## abstraction reaction HfF4 + SiCl3 → HfF3 + SiCl3F in the gas phase
PW6B95-D3(BJ)//ωB97X-D3(BJ) results
remark: the same calculation in ωB97M-V missed its lab check on activation energies; the saddle lies below the separated products; part of the path wasn't followed, so the barrier may be higher; strong spin-orbit coupling is left out
transition-state enthalpy at 298 K (relative to the separated reactants, doublet path): 10.7 kJ/mol

## homogeneous gas-phase protolytic reaction between RuCl2(CO)3 and N2H4 producing Ru(NH2NH)Cl(CO)3 and HCl
ωB97M-V//ωB97X-D3(BJ) results
remark: this method missed its lab check on activation energies
H(TS) − ΣH(isolated starting reactants) at 298 K for step 2 of 2 on the singlet path: -52.0 kJ mol⁻¹